When Cs3Na3Sb2 (space group P3m1) is calculated with GGA-PBEsol, the mean atomic volume is 41.6 Å3/atom.
We ran MS2 on SbNO (space group I212121) (-3% uniaxial strain along [001]) and found that its calculated electronic band gap is 1.68 eV.
When Ta7Ge (space group Pm-3) is calculated with GGA-PBEsol, the calculated electronic band gap is 0.00 eV.
We ran HSEsol on Rh3Te2 (space group R32) and found that its calculated electronic band gap is 0.00 eV.
When Ag8VTi5 (space group Cmmm) is calculated with BEEF-vdW (remark: not the ground state), the N(E) within ~0.4 eV of E_F is 0.745 states/eV per atom, the spin polarization ratio near the Fermi energy is 14.59 % and the max. atomic spin moment m_s is 2.126 μ_B.
When Al3FeZr2 (space group R-3m) (parallel magnetic moments) is calculated with DFT-LDA, the N(E) within ~0.4 eV of E_F is 0.983 states/eV per atom, the spin polarization ratio near the Fermi energy is -8.89 % and the max. atomic spin moment m_s is 1.160 μ_B.
When Cs2PtSb2 (space group Cmcm) is calculated with MACE-MPA-0 (machine-learned potential), the heat of formation is -0.50 eV atom⁻¹.
We ran SevenNet-l3i5 (machine-learned potential) on Al5RhRu5Nb (space group I-4m2) and found that its lowest optical phonon frequency at Γ (imaginary shown as negative) is 87.63 cm⁻¹.
We ran GGA-PBEsol on Ag3Ni4Co (space group Cmm2) (same cell size and shape as CoNi4Cu3) and found that its net magnetization is 0.37 μB per atom.
We ran r²SCAN on Al3GaP2Sb2 (space group Amm2) (-3% [001] uniaxial strain, lateral dimensions fixed) and found that its harmonic average of the effective mass of holes over crystal directions is 0.246 m₀, its strain energy is 7.591 meV atom⁻¹ and its σ_uniaxial (tensile > 0) is -3.327 GPa.
When LaCe2Fe3Ge9 (space group Fmm2) (+1.5% biaxial strain in the (001) plane) is calculated with GGA-PBEsol, the mean atomic volume is 18.1 Å3/atom.
When Y3SiN (space group Cmcm) (+1% equibiaxial strain in (001), other strain components zero) is calculated with r²SCAN, the average nearest-neighbor distance ⟨d_NN⟩ is 2.559 angstrom, the minimum first-shell distance around Y is 2.429 angstrom and the longest Y bond length in the first coordination shell is 2.486 angstrom.
When Cu2Cr (space group I4/mmm) (same cell size and shape as CrAu2) is calculated with GGA-PBEsol, the average nearest-neighbor distance ⟨d_NN⟩ is 2.774 angstrom and the mean Cu-site bond distance (CN = 10) is 2.787 angstrom.
When MnC18N5H16O4 (space group P-1) is calculated with LDA+U (remark: doubtful), the harmonic average of the effective mass of holes over crystal directions is 2.073 m₀.
We ran r2SCAN+D3(BJ) on C2H7N3S2 (space group P-1) (under 2 GPa pressure) and found that its longest N bond length in the first coordination shell is 1.443 angstrom and its volume change is -7.226 %.
When NiCo2Fe5 (space group R3m) (ε_biax = +3.6% in the (0001) plane) is calculated with PBEsol+DMFT, the maximum dynamically screened moment of a d shell in the paramagnetic state is 2.338 μ_B and the largest instantaneous d-shell magnetic moment is 2.644 μ_B.
We ran SevenNet-l3i5 (machine-learned potential) on Cu2Zr8AsP (space group P4/m) (under 20 GPa pressure) and found that its mean atomic volume is 17.1 Å3/atom.
We ran AM05 on TiNb2Si3Ge3 (space group C2) and found that its N(E) within ~0.2 eV of E_F is 0.271 states/eV per atom.
When BiBa2Br (space group R-3m) (ε_biax = -2% in the (0001) plane) is calculated with r²SCAN, the mean atomic volume is 42.9 Å3/atom.
We ran optPBE-vdW on Al2Co3 (space group P4/mmm) (remark: doubtful) and found that its net magnetization is 0.40 μB per atom.
When Pt2Cu3Ga2 (space group R3m) is calculated with PET-OMAD-S (machine-learned potential), the lowest optical phonon frequency at Γ (imaginary shown as negative) is 38.97 cm⁻¹.
We ran DFT-LDA on D022 niobium trialuminide and found that its N(E) within ~0.2 eV of E_F is 0.160 states/eV per atom and its mean magnitude of the group velocity on the Fermi surface is 2.914 10⁵ m/s.
When AlLiSiS4 (space group I-4) is calculated with MS0, the mean atomic volume is 21.3 Å3/atom.
When NbMo3CN2 (space group Imm2) is calculated with PET-OMat-S (machine-learned potential), the lowest optical phonon frequency at Γ (imaginary shown as negative) is 64.52 cm⁻¹.